{"formula": "KScF4", "sg": "P4/mmm", "case": "with the lattice vectors of ScAgF4", "xc": "r2SCAN", "wavenumber of the lowest-lying optical phonon at the Brillouin zone centre (negative if imaginary) [cm⁻¹]": 162.7, "⟨ε∞⟩": 2.406, "long-wavelength index of refraction (isotropic average)": 1.551, "birefringence Δn (ne − no)": -0.052}
{"formula": "SnZnNa2Cl6", "sg": "R3", "case": "with the lattice vectors of Na2CdSnCl6", "xc": "r2SCAN", "wavenumber of the lowest-lying optical phonon at the Brillouin zone centre (negative if imaginary) [cm⁻¹]": 29.70}
{"formula": "Hg4SeSPo2", "sg": "I-4", "xc": "PET-MAD-S 1.6+D3(BJ) (machine-learned potential)", "wavenumber of the lowest-lying optical phonon at the Brillouin zone centre (negative if imaginary) [cm⁻¹]": 11.56}
{"formula": "Ca2RhNiZn", "sg": "Imm2", "case": "at 3 GPa", "xc": "PBEsol", "wavenumber of the lowest-lying optical phonon at the Brillouin zone centre (negative if imaginary) [cm⁻¹]": 113.9}
{"formula": "NiSiGe", "sg": "Pmn2_1", "xc": "r2SCAN", "wavenumber of the lowest-lying optical phonon at the Brillouin zone centre (negative if imaginary) [cm⁻¹]": 62.09}
{"formula": "Ti2TaSiC4", "sg": "P3m1", "xc": "HSEsol", "wavenumber of the lowest-lying optical phonon at the Brillouin zone centre (negative if imaginary) [cm⁻¹]": 82.31}
{"formula": "IrC", "sg": "P6_3/mmc", "xc": "r2SCAN", "wavenumber of the lowest-lying optical phonon at the Brillouin zone centre (negative if imaginary) [cm⁻¹]": -943.3}
{"formula": "hexagonal Pd2Ge", "sg": "P-62m", "case": "(0001) in-plane biaxial strain of +3%, no out-of-plane cell relaxation", "xc": "r2SCAN", "wavenumber of the lowest-lying optical phonon at the Brillouin zone centre (negative if imaginary) [cm⁻¹]": 34.63}
{"formula": "Sn2RbCsF6", "sg": "Pm", "case": "with the lattice vectors of CsRbGe2F6", "xc": "PBEsol", "wavenumber of the lowest-lying optical phonon at the Brillouin zone centre (negative if imaginary) [cm⁻¹]": 37.05}
{"formula": "RbIn2TlSe4", "sg": "P-6m2", "case": "-2% biaxial strain in the (10-10) plane", "xc": "r2SCAN", "wavenumber of the lowest-lying optical phonon at the Brillouin zone centre (negative if imaginary) [cm⁻¹]": 35.32, "⟨ε∞⟩": 7.836, "long-wavelength index of refraction (isotropic average)": 2.799}
{"formula": "PtRb2S2", "sg": "Immm", "xc": "r2SCAN", "wavenumber of the lowest-lying optical phonon at the Brillouin zone centre (negative if imaginary) [cm⁻¹]": 60.03, "⟨ε∞⟩": 4.922, "long-wavelength index of refraction (isotropic average)": 2.219}
{"formula": "sphalerite (zinc sulphide)", "case": "(110) biaxial strain, ε = +1.6%", "experiment": "ZnS (cubic, F-43m): thermal conductivity = 27 W/(m K) (single crystal, undoped)", "xc": "PBEsol", "wavenumber of the lowest-lying optical phonon at the Brillouin zone centre (negative if imaginary) [cm⁻¹]": 264.8, "average lattice thermal conductivity at 300 K [W m-1 K-1]": 35.64, "average lattice thermal conductivity of the isotopically pure crystal at 300 K [W m-1 K-1]": 39.75}